DFT results

When tetragonal KRuP in P4/nmm, No. 129 is calculated with DFT (r2SCAN), the net moment is 0.00 μB/atom.